Computed values

* Sr8RuIr3 (space group Pm-3m), -1% uniaxial strain along [111]: r2SCAN meta-GGA lattice constant a 7.217 Å, density 6.091 g/cm³, mean distance to the nearest neighbour 3.100 Å, shortest distance from Ru to its first shell of neighbours 3.102 Å, longest distance from Ru to its first shell of neighbours 3.143 Å, mean transverse strain 0.414 %